Calculated properties

Sn2Ni2Cu3Ag (#160) | PBEsol | formation energy from the elements 0.02 eV per atom
GeSi2O6 (#5) | vdW-DF-C09 | formation energy from the elements -2.39 eV per atom
ordered Mg0.5Hg0.5Br2 (#115) | SevenNet-l3i5+D3(BJ) (machine-learned potential) | formation energy from the elements -1.12 eV per atom
SrCa2P2O8 (#166) | revTPSS (remark: doubtful: it includes the strain energy of another functional's geometry) | formation energy from the elements -2.90 eV per atom
TaVO5 (I4mm) | r2SCAN (remark: doubtful: it includes the strain energy of another functional's geometry) | formation energy from the elements -2.57 eV per atom
TaNb3P4 (Pmm2) | r2SCAN (remark: doubtful: it includes the strain energy of another functional's geometry) | formation energy from the elements -0.83 eV per atom
Ru2SrBaO6 (#225) | LDA (remark: doubtful: it includes the strain energy of another functional's geometry) | formation energy from the elements -2.12 eV per atom
NbTaK2O6 (#25) | PBE | formation energy from the elements -2.62 eV per atom
CdNiGe8 (#21) | PBEsol | formation energy from the elements 0.11 eV per atom
ZrSi2C2Sn (#44) | r2SCAN (remark: doubtful: it includes the strain energy of another functional's geometry) | formation energy from the elements 0.12 eV per atom
Al2CuRh (#123) | LDA | formation energy from the elements -0.67 eV per atom
SrAlGe (P-6m2) | PBEsol | formation energy from the elements -0.50 eV per atom